Calculated properties

When hexagonal VCrIr₃Fe₃ (space group P6̄m2) is calculated with MACE-MPA-0 (machine-learned potential), the shear modulus (Hill average) is 106.7 GPa, the Young's modulus (Hill average) is 267.9 GPa, the elastic constant C11 is 385.8 GPa, the elastic constant C12 is 127.9 GPa, the elastic constant C13 is 75.40 GPa and the elastic constant C33 is 328.0 GPa.
We ran PET-MAD-S 1.6 (machine-learned potential) on Pd6AgAu3In2 (space group Cm) and found that its shear modulus (Hill average) is 42.58 GPa, its Young's modulus (Hill average) is 114.9 GPa, its Poisson's ratio (Hill average) is 0.349, its longitudinal speed of sound in a polycrystal is 3.748 km/s, its transverse speed of sound in a polycrystal is 1.803 km/s and its elastic Debye temperature is 236.8 K.
When Y3PSe2 (space group P-3m1) is calculated with PET-OMat-S (machine-learned potential), the shear modulus (Hill average) is 40.54 GPa, the Young's modulus (Hill average) is 103.1 GPa, the elastic constant C11 is 129.3 GPa, the elastic constant C12 is 39.86 GPa, the elastic constant C13 is 58.89 GPa and the elastic constant C33 is 104.6 GPa.
We ran MACE-MPA-0+D3(BJ) (machine-learned potential) on orthorhombic Be₂C₃ (space group Pnnm) (remark: doubtful: it relaxed to a cell whose proportions differ from the given one's by over 8%) and found that its shear modulus (Hill average) is 86.39 GPa, its Young's modulus (Hill average) is 220.4 GPa, its Poisson's ratio (Hill average) is 0.276, its longitudinal speed of sound in a polycrystal is 11.13 km/s, its transverse speed of sound in a polycrystal is 6.193 km/s and its elastic Debye temperature is 1028 K.
When tetragonal Cs₂TiBr₅I (space group I4mm) is calculated with PET-MAD-S 1.6 (machine-learned potential), the shear modulus (Hill average) is 5.21 GPa, the Young's modulus (Hill average) is 13.54 GPa, the elastic constant C11 is 19.89 GPa, the elastic constant C12 is 4.73 GPa, the elastic constant C13 is 9.43 GPa and the elastic constant C33 is 14.84 GPa.
When orthorhombic Hg₆STe₅ (space group C222) is calculated with PBEsol, the shear modulus (Hill average) is 13.82 GPa, the Young's modulus (Hill average) is 37.53 GPa, the Poisson's ratio (Hill average) is 0.358, the longitudinal speed of sound in a polycrystal is 2.812 km/s, the transverse speed of sound in a polycrystal is 1.322 km/s and the elastic Debye temperature is 138.4 K.
When Rb2Mg2PBi (space group P4mm) is calculated with PET-MAD-S 1.6 (machine-learned potential), the shear modulus (Hill average) is 17.23 GPa, the Young's modulus (Hill average) is 41.42 GPa, the elastic constant C11 is 58.76 GPa, the elastic constant C12 is 5.70 GPa, the elastic constant C13 is 12.23 GPa and the elastic constant C33 is 34.26 GPa.
We ran SevenNet-0 (machine-learned potential) on tetragonal Zr₂Rh₂AsP (space group P4̄m2) and found that its shear modulus (Hill average) is 11.40 GPa, its Young's modulus (Hill average) is 33.33 GPa, its elastic constant C11 is 164.0 GPa, its elastic constant C12 is 134.2 GPa, its elastic constant C13 is 135.1 GPa and its elastic constant C33 is 168.9 GPa.
When triclinic Ti₃GeN₄O₂ (space group P1) is calculated with PBEsol, the shear modulus (Hill average) is 30.65 GPa, the Young's modulus (Hill average) is 82.65 GPa, the highest zone-centre vibration of the computed cell is 878.7 cm⁻¹, the energy of mixing from Ge2N2O and Ti2N2O in the Cmc21 structure is 30.50 meV/atom, the Poisson's ratio (Hill average) is 0.348 and the longitudinal speed of sound in a polycrystal is 6.420 km/s.
We ran MACE-MPA-0 (machine-learned potential) on triclinic In₂GaAuO₆ (space group P1̄) and found that its shear modulus (Hill average) is 55.90 GPa, its Young's modulus (Hill average) is 148.3 GPa, its Poisson's ratio (Hill average) is 0.326, its longitudinal speed of sound in a polycrystal is 5.160 km/s, its transverse speed of sound in a polycrystal is 2.619 km/s and its elastic Debye temperature is 381.0 K.
We ran MACE-MPA-0 (machine-learned potential) on cubic Hf₃ZrO (space group Pm3̄m) and found that its shear modulus (Hill average) is 52.79 GPa, its Young's modulus (Hill average) is 138.7 GPa, its elastic constant C11 is 156.4 GPa, its elastic constant C12 is 107.3 GPa, its elastic constant C44 is 87.62 GPa and its Poisson's ratio (Hill average) is 0.313.
When BaAuZnGa2 (space group I-4m2) is calculated with PET-MAD-S 1.6 (machine-learned potential), the shear modulus (Hill average) is 25.89 GPa, the Young's modulus (Hill average) is 67.43 GPa, the elastic constant C11 is 103.0 GPa, the elastic constant C12 is 18.95 GPa, the elastic constant C13 is 48.51 GPa and the elastic constant C33 is 74.25 GPa.